Compound, Method, Remark, Diffusion barrier of the P_RuV_Ru pair [eV], Migration barrier of the P interstitial or interstitialcy [eV]
P diffusion in bulk hcp Ru, r2SCAN, this method missed its lab check, 1.32, 1.02